Simulation summary

| Compound | Space group | Theory | Calculated Eg^dir [eV] | Bandgap calculated with spin–orbit coupling (SOC) [eV] |
|---|---|---|---|---|
| trigonal Ti₃Te₂O₁₂ | P321 | hybrid DFT (HSE06) | 3.70 | 3.69 |